Ra2CuSi2O7 [P-421m] was studied in HSE06, where its largest magnitude of the magnetisation integrated over one Cu-centred atomic sphere equals 0.77 Bohr magnetons.
Within HSE06, NiO$_9$Sr$_3$Tc$_2$ [P$\bar{3}$m1] is found to have a largest magnitude of the magnetisation integrated over one Ni-centred atomic sphere of 1.73 Bohr magnetons, a largest magnitude of the magnetisation integrated over one Tc-centred atomic sphere of 0.99 Bohr magnetons and a largest magnitude of the magnetisation integrated over one O-centred atomic sphere of 0.13 Bohr magnetons.
jarosite-type Fe$_3$H$_6$KO$_{14}$Se$_2$ was studied in HSE06, where its largest magnitude of the magnetisation integrated over one Fe-centred atomic sphere equals 4.08 Bohr magnetons.
Within HSE06, Sr3LaFe4O12 [Im-3m] is found to have a largest magnitude of the magnetisation integrated over one Fe-centred atomic sphere of 3.66 Bohr magnetons.
Li5TiCl8 [Cmmm] was studied in HSE06, where its largest magnitude of the magnetisation integrated over one Ti-centred atomic sphere equals 0.83 Bohr magnetons.
Br$_6$InMnY [P$\bar{3}$1c] was studied in HSE06, where its largest magnitude of the magnetisation integrated over one Mn-centred atomic sphere equals 4.57 Bohr magnetons.
Ce1 F6 Fr2 K1 [Fm$\bar{3}$m, no. 225] was studied in HSE06, where its largest magnitude of the magnetisation integrated over one Ce-centred atomic sphere equals 0.93 Bohr magnetons.
Within HSE06, Br$_8$Fe$_2$Os [C2/m] is found to have a largest magnitude of the magnetisation integrated over one Fe-centred atomic sphere of 3.49 Bohr magnetons and a largest magnitude of the magnetisation integrated over one Os-centred atomic sphere of 1.30 Bohr magnetons.
CoGeF6 [R-3] was studied in HSE06, where its largest magnitude of the magnetisation integrated over one Co-centred atomic sphere equals 2.67 Bohr magnetons.
Cs$_3$F$_7$Rh [P4/mbm] was studied in HSE06, where its largest magnitude of the magnetisation integrated over one Rh-centred atomic sphere equals 0.62 Bohr magnetons.
Within HSE06, CuO$_5$OsPb [C2/c] is found to have a largest magnitude of the magnetisation integrated over one Cu-centred atomic sphere of 0.59 Bohr magnetons, a largest magnitude of the magnetisation integrated over one Os-centred atomic sphere of 0.47 Bohr magnetons and a largest magnitude of the magnetisation integrated over one O-centred atomic sphere of 0.12 Bohr magnetons.
CaCl$_6$MoTl [P$\bar{3}$1c] was studied in HSE06, where its largest magnitude of the magnetisation integrated over one Mo-centred atomic sphere equals 2.12 Bohr magnetons.